amorphous InGaZnO4 (cooled at 3 K/ps), O atom (bonded to 1 In, 1 Ga and 2 Zn; 2.60 Å from the defect) at an O vacancy (charge 0; the missing O was bonded to 1 In, 1 Ga and 2 Zn; nearest metals Ga at 1.5 Å, Zn at 1.5 Å, In at 2.2 Å, Zn at 2.5 Å and Zn at 3.6 Å) by LAK on r2SCAN geometries (remark: such values missed their lab check; a learned potential made the glass) -> ¹⁷O quadrupole coupling constant (C_Q) -2.49 MHz
a-In-Ga-O (cation ratio In:Ga = 3:1), O atom (bonded to 3 In and 1 Ga at 1.85 to 2.57 Å), undefected host, quenched structure no. 4 by r2SCAN with semicore states (remark: such values missed their lab check; a learned potential made the glass) -> ¹⁷O quadrupole coupling constant (C_Q) 2.46 MHz